Simulation summary

With r2SCAN+rVV10, we obtain for F-adsorbed Ag(100) (θ = 18.1 F/nm², initially adsorbate-free surface) (cell area 1.33 nm²) (remark: a rebuilt layer, which a real surface needn't reach; from a provisional projection) a mean ICOHP per F–Ag bond for added F coordinated to 6 Ag and lying more than 0.6 Å below at least one of them of -0.46 eV and an average order of the F–Ag bonds as given by ICOBI for introduced fluorine (coordinated by 6 Ag, at least one exceeding its height by more than 0.6 Å) of 0.06.